Al$_{2}$Sc (Fd-3m) by r2SCAN (remark: not checked against measurements) → area-normalised bulk conductance in the ballistic limit ([1-10] direction, 300 K) 0.544 ×10¹⁵ S/m²